Calculated properties

Crystal	Space group	Case	Method	Heat of solution of Cl on C's site [eV]	Heat of solution of Cl on C's site at saturation [eV]	Change of volume by one atom of Cl on C's site [Å³]
V3SiC2	P63/mmc	dilute Cl solute	r²SCAN	1.70	3.80	14.2
Hf₄AlC₂	Cmcm	Cl at infinite dilution	r²SCAN	-1.47	1.49	8.6
Ti₅Si₂C₃	R3̄m	Cl at infinite dilution	r²SCAN	0.91	3.39	8.4
Hf3ZrC2	R-3m	dilute Cl solute	r²SCAN	-0.58	2.65	6.1
Ti₅Al₂C₃ MAX phase	-	Cl at infinite dilution	r²SCAN	-0.46	2.36	7.6
TiNb₃C₄	Cmmm	Cl at infinite dilution	r²SCAN	1.18	3.10	11.6
Hf₃Al₃C₅	P6₃/mmc	Cl at infinite dilution	r²SCAN	1.33	3.69	11.0